DD-PBE0 on HSE06 geometries predicts that a pair made of lithium in an interstitial position and a lutetium-on-hafnium substitution (Li_i–Lu_Hf) in baddeleyite-type hafnium oxide (charge +1, spin 1/2, about C1 symmetry, nucleus: O with 2 Hf at 2.14 to 2.16 Å and 1 Lu at 2.31 Å, with the most spin) has an isotropic ¹⁷O HFCC of -41.3 MHz, an anisotropic ¹⁷O hyperfine coupling constant b (A∥ = a + 2b) of -115 MHz, an e²qQ/h for ¹⁷O of -13.7 MHz and a local spin population from Voronoi analysis of 0.762 electrons.
DD-PBE0 on HSE06 geometries gives a pair made of hydrogen in an interstitial position and a magnesium-on-hafnium substitution (H_i–Mg_Hf) in HZO (HfZrO4) in Pc, No. 7 (polar orthorhombic phase, Hf and Zr in alternate (001) planes, charge 0, spin 1/2, about C1 symmetry, nucleus: O with 2 Zr at 2.05 to 2.14 Å and 1 Hf at 2.15 Å, 2.78 Å from the atom with the most spin) (remark: this charge is never the stable one) an isotropic ¹⁷O HFCC of -5.13 MHz, an anisotropic ¹⁷O hyperfine coupling constant b (A∥ = a + 2b) of -4.38 MHz, an e²qQ/h for ¹⁷O of 2.18 MHz and a local spin population from Voronoi analysis of 0.023 electrons.
HSE06 gives a pair made of a magnesium-on-aluminum substitution and a carbon-on-aluminum substitution (MgAl–CAl) in α-alumina (charge +2, spin 1, about C1 symmetry, nucleus: O with 4 Al at 1.88 to 2.05 Å, 4.47 Å from the atom with the most spin) an isotropic ¹⁷O HFCC of -14.3 MHz, an anisotropic ¹⁷O hyperfine coupling constant b (A∥ = a + 2b) of -15.9 MHz, an e²qQ/h for ¹⁷O of -1.37 MHz, an asymmetry of the EFG tensor of 0.85, a local spin population from Voronoi analysis of 0.184 electrons and a s-projected spin magnetization within the atom's PAW sphere of 0.005 electrons.
HSE06 gives an yttrium-on-zirconium substitution (YZr) in baddeleyite (zirconia) (charge +1, spin 1, about C1 symmetry, nucleus: O with 3 Zr at 2.07 to 2.14 Å, 5.01 Å from the atom with the most spin) (remark: a lower, rearranged state exists) an isotropic ¹⁷O HFCC of -2.18 MHz, an anisotropic ¹⁷O hyperfine coupling constant b (A∥ = a + 2b) of -2.25 MHz, an e²qQ/h for ¹⁷O of 0.87 MHz, an asymmetry of the EFG tensor of 0.87, a local spin population from Voronoi analysis of 0.025 electrons and a s-projected spin magnetization within the atom's PAW sphere of 0.001 electrons.